First-principles data

Within r²SCAN on HSE06 geometries, Ni_{Al} in alpha-alumina in R-3c (charge -2, spin 1/2, about C1 symmetry, nucleus: Ni with 4 O at 1.97 to 2.24 Å, part of the defect and with the most spin) (remark: transition-metal guests' couplings missed their lab check; the orbital term is left out, and may be large) is found to have a ⁶¹Ni anisotropic hyperfine interaction constant b (A_∥ = a + 2b) of -88.3 MHz.

Within DFT-HSE06, Ni on Mg's site in MgO in Fm-3m (charge +1, spin 1/2, about D4h symmetry, nucleus: Ni with 6 O at 1.94 to 2.13 Å, part of the defect and with the most spin) (remark: transition-metal guests' couplings missed their lab check; the orbital term is left out, and may be large) is found to have a ⁶¹Ni anisotropic hyperfine interaction constant b (A_∥ = a + 2b) of -69.3 MHz.

Within PBEsol on HSE06 geometries, Ni on Si's site in Si2N2O in Cmc21 (charge -1, spin 3/2, about C1 symmetry, nucleus: Ni with 1 O at 1.78 Å and 3 N at 1.87 to 1.88 Å, part of the defect and with the most spin) (remark: transition-metal guests' couplings missed their lab check; the orbital term is left out, and may be large) is found to have a ⁶¹Ni anisotropic hyperfine interaction constant b (A_∥ = a + 2b) of -10.3 MHz.